First-principles data

formula, space group, system, theory, remark, result
the gas-phase dissociative ionization e⁻ + AlMe(Me-amd) → Al(Me-amd)⁺ + CH3 + 2 e⁻, -, "Me-amd: N,N'-dimethylacetamidinato", ωB97M-V//ωB97X-D3(BJ), not checked against measurements, reaction threshold energy from thermochemistry at 0 K 8.53 eV
OH-terminated α-Al₂O₃(0001) with a bridging-OH coverage of 15.3 per nm², -, "reaction O-H* + Si2H6 → O-SiH3* + SiH4 (first ligand exchange), 1.37 nm² supercell", rev-vdW-DF2//r2SCAN+rVV10, r2SCAN+rVV10 missed its lab check on barriers; a lower path may exist, "activation barrier from the adsorbed state 1.49 eV; E_TS relative to separated reactants 1.13 eV; reverse activation energy from the adsorbed products 0.88 eV; max(E_j − E_i) over all states i and later states j of the reaction path, including the desorbed state 1.49 eV"
cubic nickel disilicide (NiSi₂), Fm-3m, -, PBEsol, not checked against measurements; which defect holds an off-stoichiometry is unsure, "Schottky formation energy per f.u. (isolated vacancies) 2.36 eV; antisite defect pair formation energy in the dilute limit, without binding energy 2.01 eV; Ni Frenkel pair formation energy for well-separated defects 3.06 eV; Si Frenkel pair formation energy for well-separated defects 4.40 eV"
zinc blende GaN with Zn on 12.5% of the cation sites and Hf on 12.5% of the cation sites, -, "stress-free, one quasi-random Ga36Zn6Hf6N48 cell", r2SCAN, not checked against measurements, energy relative to the wurtzite phase 2.5 meV per formula unit
amorphous In-Ga-Zn-O (In:Ga:Zn = 1:4:1), -, "O atom (bonded to 1 In, 1 Ga and 1 Zn; 3.40 Å from the defect) at interstitial H (charge -1; as a hydroxyl; nearest metals Ga at 2.6 Å, In at 2.7 Å, In at 2.8 Å, In at 2.9 Å and Zn at 2.9 Å)", r2SCAN, "not checked against measurements; a learned potential made the glass; metals trap two of the electrons, and in HSE06 such forms are almost never as stable as charge +1; includes a lasting rearrangement of the glass; without the cell's charged background, about 0.2 eV higher per unit of positive charge; with the core hole its sign may differ", "initial-state chemical shift of the O 1s binding energy from its mean in the defect-free film -0.48 eV; initial-state contribution to the O 1s binding energy shift, referenced to the same atom with no defect present -0.20 eV"
[HfF(OH)(H₂O)₅]²⁺(aq), -, "distorted pentagonal bipyramidal, singlet", ωB97M-V/SMD//B3LYP-D4 with no outer waters, -, bond order between hafnium and fluorine from Wiberg analysis 0.70; bond order between hafnium and coordinated OH⁻ from Wiberg analysis 0.97; smallest WBI between Hf and a coordinated water molecule 0.34; maximum Hf–OH₂ Wiberg bond index 0.41
cubic scandium trialuminide (Al₃Sc), Pm-3m, "freestanding 0.72-nm-thick (110)-oriented thin film, thickness 5 atomic layers, two Al-terminated surfaces, plus an ordered top-side O adlayer, areal density 4.2 at./nm², T = 300 K, I ∥ [001]", r2SCAN, not checked against measurements, Sharvin conductance per width G_Sh/W at a Fermi-level offset of -0.2 eV 3.88 G₀/nm; Sharvin conductance per width G_Sh/W at a Fermi-level offset of -0.1 eV 3.17 G₀/nm; Sharvin conductance per width G_Sh/W at a Fermi-level offset of +0.1 eV 3.77 G₀/nm; Sharvin conductance per width G_Sh/W at a Fermi-level offset of +0.2 eV 4.00 G₀/nm
MoO(OH)Cl₂* → MoO₂Cl₂* + H* on Mo(110), -, -, RPBE//rev-vdW-DF2, -, "E_TS − E_IS, with the adsorbed reactant as initial state 0.52 eV"
"zinc-blende SiC (3C, F-43m) with 6.25% Ga substitution on the C sublattice (3.0×10²¹ dopants/cm³)", -, "periodically repeated neutral dopants, lattice constants fixed at the undoped r2SCAN values, no SOC", HSE06 on r2SCAN geometries, not checked against measurements, calculated host E_g without dopants 2.223 eV
the reaction Ir(acac)(CO)* → Ir(acac)* + CO* on Al/Ir-terminated IrAl(110), -, acac: acetylacetonate, rev-vdW-DF2, this method puts whole depositions too far uphill, reaction energy at infinite separation of the adsorbed species 0.16 eV
H₃PO₄-promoted aqueous hydrolysis of the Si-Si bond of Si(SiH₃)₂(OH)-SiH₃ (Si cluster model), -, "reactants plus 3 explicit H2O, etchant conc. 1 M, direct non-adduct route", PBE0-D3(BJ)/SMD//B3LYP-D4, this method missed its lab check; a structure keeps a stray imaginary mode, "G_rel of the reactant complex (RC) at 25 °C, with the infinitely separated reactants set to zero 7.1 kJ mol⁻¹"
H/Si(110) at a coverage of one H on every top-layer Si atom, -, "etch step (*Si)(*SiH)SiCl2 + Cl2(g) → (*SiH)SiCl3 + *SiCl (Cl2 breaking the Si-Si back bond; once the site has reacted with 1 HCl), cell area 1.25 nm²", HSE06-D3(BJ)//r2SCAN+rVV10, not checked against measurements, adsorption energy ΔE_ads of the unreacted species (more negative = more strongly bound) -0.25 eV; product energy relative to the separated reactants -4.11 eV
cubic aluminum phosphide (AlP), F-43m, "zirconium replacing aluminum at the intrinsic stacking fault on the (111) plane, in the q = +1 charge state", r2SCAN (VASP), not checked against measurements; uncertain by about 0.005 eV from the potential step across the fault, "dopant segregation energy at the site closest to the fault plane, taken from the side of the polar fault with the lower dopant energy, negative values meaning segregation is favored -0.065 eV; dopant segregation energy at the most favorable site near the fault, taken from the side of the polar fault with the lower dopant energy, negative values meaning segregation is favored -0.066 eV"
amorphous In-Zn mixed oxide with a molar In-to-Zn ratio of 1:3, -, "O atom (of a hydroxyl; neighbours Zn at 1.98 Å (which has 4 O), Zn at 2.05 Å (4 O), Zn at 2.21 Å (4 O); H at 0.969 Å; 0.97 Å from the defect) at interstitial H (charge +1; as a hydroxyl; nearest metals Zn at 2.4 Å, Zn at 2.4 Å, Zn at 2.5 Å, Zn at 2.9 Å and Zn at 2.9 Å), broadened by 1 eV, energy scale aligned to the experimental peak of ZnO", r2SCAN with half a core hole, not checked against measurements; a learned potential made the glass, absolute height of the 1st of 2 peaks in the oxygen K-edge absorption spectrum 1.23 Mb; absolute height of the 2nd of 2 peaks in the oxygen K-edge absorption spectrum 1.13 Mb
chlorine substituting for oxygen in amorphous InGaZnO₄, -, "nearest neighbors of the original O atom: Ga (1.90 Å), Zn (2.13 Å), In (2.18 Å), In (2.25 Å)", HISS, a learned potential made the glass; not checked against measurements; one site in one model; includes a lasting rearrangement of the glass, "energy change on filling the oxygen vacancy from ½Cl₂ (charge 0 before and +1 after, Fermi level at the conduction band edge, negative if favourable) -2.17 eV; energy change on filling the oxygen vacancy from ½Cl₂ (charge +2 before and +1 after, Fermi level at the conduction band edge, negative if favourable) -2.83 eV"
Ni_5 cluster on the clean m-HfO₂(-111) surface, -, "most stable cluster geometry obtained, surface reaction not included", PBEsol, the same calculation in r2SCAN+rVV10 missed its lab check, formation energy per metal atom (reference: bulk metal) 1.55 eV; cluster binding energy per atom with respect to atoms in vacuum (> 0 if bound) 3.91 eV; reaction energy for dissociation into adsorbed fragments of 3 and 2 atoms 2.48 eV
bcc W(110) / 3 atomic planes of N-terminated rock-salt TiN(111) / fcc Cu(111) junction, -, "bottom-up layer order, 10:9:12 surface meshes in the common cell, largest strain 2.2%, in-plane misorientation of close-packed rows 0° between layers 1 and 2 and 29° between layers 2 and 3", PBEsol, the same calculation in r2SCAN missed its lab check; an idealized interface, adhesion energy W_ad between the bottom W and the TiN film 8.46 J m⁻²; W_ad between the TiN and the upper Cu 2.14 J m⁻²
isolated Nb⁰–Bi⁰ atom pair, -, "unrestricted formalism, lowest electronic state obtained", scalar-relativistic CCSD(T), "less sure, as one determinant describes the pair poorly; unlike r2SCAN's", net number of unpaired electrons at 1.5 Å 2
"Sc-doped wurtzite GaN with Sc on 50% of cation sites, confined to alternate (0001) planes", -, "zero stress, Ga₂₄Sc₂₄N₄₈ supercell, homogeneous polarization switching via the layered hexagonal phase", PBEsol, not checked against measurements, energy barrier for polarization reversal 88.0 meV per formula unit; E_reversed − E_initial (dopants fixed in place) 0.2 meV per formula unit
aqueous half-reaction [WO(OH)4(H2O)]⁻ + H⁺ + e⁻ ⇌ [W(OH)5(H2O)]⁻, -, -, PBE0-D3(BJ)/SMD//B3LYP-D4 with 12 explicit outer waters, the method's mean absolute error on like measurements is 0.19 V, standard electrode potential vs SHE -0.97 V
H_i near the pseudomorphic Si₀.₇₅Ge₀.₂₅/Si(001) interface, -, "Si₀.₇₅Ge₀.₂₅ side of interface 1, 8.3 Å in, coordinated by 2 Si when charged +1 and by 1 Si when charged -1", TASK, one site in one model; the same calculation in HSE06 missed its lab check, defect transition level (+1/-1) above E_V of Si₀.₇₅Ge₀.₂₅ 0.34 eV
gas-phase reaction WCl2 → WCl + Cl, -, -, ωB97M-V//PBE0-D3(BJ), a ground state's spin is unsure, bond dissociation enthalpy at 298 K 440.4 kJ mol⁻¹; Gibbs free energy change of the reaction at 298 K and 1 bar 407 kJ mol⁻¹; Gibbs free energy change of the reaction at 500 K and 1 bar 383 kJ mol⁻¹; Gibbs free energy change of the reaction at 700 K and 1 bar 359 kJ mol⁻¹
"AlN(10-10), with one NH2 on each top Al and one H on each top N", -, "band of the scissor of NH2 bonded to Al (mixed with the scissor of NH2 bonded to Al and Mo; 5 modes per cell) at the reacting site after the step N-H* + MoO2Cl2 → N-MoO2Cl* + HCl, 0.9 nm² cell", rev-vdW-DF2, not checked against measurements; the product may have lower forms, out-of-plane IR intensity per cell 46 km/mol
"wurtzite ZnO with Mg on 25% of the cation sites, with the dopants confined to every second basal plane", -, "stress-free, Zn36Mg12O48 cell", r2SCAN+rVV10, -, mass density 5.041 g cm⁻³; effective polar phonon frequency perpendicular to the c axis 430 1/cm; effective polar phonon frequency along c 404 1/cm
cubic boron arsenide, F-43m, "Zn interstitial, in the q = +2 charge state", PBEsol, -, isotropic on-site force constant of Zn 10.6 eV/Å²
rutile TiO2 with 2 Sc for Ti and 1 Mo for Ti in 8 formula units, -, "lowest arrangement found, stress-free, space group Imm2, the ideal rutile cell's axes a ≤ b", PBEsol, not checked against measurements, a-axis length 4.673 Å; b lattice parameter 4.673 Å; c 3.030 Å; volume per formula unit 33.05 Å3; largest absolute difference between a cell angle and 90° 2.7 degrees
amorphous Ga-Zn oxide (Ga:Zn = 1:1), -, "O atom (bonded to 3 Ga; 2.60 Å from the defect) at interstitial H (charge -1; as H on metal; nearest metals Zn at 1.7 Å, Zn at 1.8 Å, Ga at 2.5 Å, Zn at 3.1 Å and Ga at 3.3 Å)", r2SCAN, "not checked against measurements; a learned potential made the glass; usually not the lowest form at this charge; without the cell's charged background, about 0.2 eV higher per unit of positive charge; with the core hole its sign may differ", "initial-state chemical shift of the O 1s binding energy from its mean in the defect-free film 0.07 eV; initial-state contribution to the O 1s binding energy shift, referenced to the same atom with no defect present -0.18 eV"
a free-standing (110) film of 8 cation layers cut from rutile (P42/mnm) SnO2, -, bare, r2SCAN+rVV10, not checked against measurements; the k-mesh can miss a band edge, ionisation potential averaged over the two faces 7.75 eV; E_ea averaged over the two sides 6.45 eV; calculated band gap (counting any surface states) 1.3 eV
isolated Cs⁰–Pb⁰ atom pair, -, "unrestricted formalism, lowest electronic state obtained", scalar-relativistic LDA, unlike r2SCAN's, net number of unpaired electrons at 0.9 Å 3; net number of unpaired electrons at 2.6 Å 1
junction of face-centered cubic copper (111) with HfSi(010) in the FeB structure, -, "bottom layer named first, 12:2 surface-cell coincidence, residual strain ≤ 2.3%, close-packed rows at 1° to those of the preceding crystal", r2SCAN + Landauer transport, this method missed its lab check on sharp joins of pure metals; an idealized interface, RA 4.42 fΩ m²; mean reflection coefficient for electrons arriving from the bottom Cu layer 86.6 %; ⟨R⟩ from the top HfSi side 45.0 %; Landauer conductance divided by cross-sectional area 0.1488 ×10¹⁵ S/m²
amorphous Si3N4 with 4.3 NH2 and 4.3 NH per nm², -, "MoCl5 adsorbed on a full inhibitor layer of 1,2,4-triazole (bound by triazole + NH2* → C2H2N3* + NH3; 3.4 per nm²), less one molecule per cell,, 1.16 nm² cell", transition-state theory on r2SCAN+rVV10, not checked against measurements; one patch of a glass that a learned potential made; the slab has a lower form; with estimated vibrations, Arrhenius parameter E_a of molecular desorption at 400 °C 1.59 eV; log10(A_des / s⁻¹) for molecular desorption at 400 °C 18.2; base-10 logarithm of the rate constant for desorption of the intact molecule in s⁻¹ at 250 °C 2.8; base-10 logarithm of the rate constant for desorption of the intact molecule in s⁻¹ at 400 °C 6.2; base-10 logarithm of the rate constant for desorption of the intact molecule in s⁻¹ at 550 °C 8.4
3C-silicon carbide, F-43m, "W-for-Si substitution, Δμ_i = 0 for all elements, relative to the elemental phases", HSE06, a hybrid suits this metal reservoir poorly; not checked against measurements, defect formation energy at mid-gap 4.03 eV; lowest-formation-energy charge state at midgap 2 e; formation energy at the VBM for charge state +2 1.80 eV; formation energy at the VBM for charge state +1 2.92 eV; formation energy at the VBM for charge state 0 4.70 eV